In the lab, ZnGeP2 (I-42d) shows a smallest direct gap of 2.39 eV (300 K, reflectance spectra). When chalcopyrite ZnGeP2 is calculated with DFT-r2SCAN, the computed minimum direct band gap is 1.632 eV.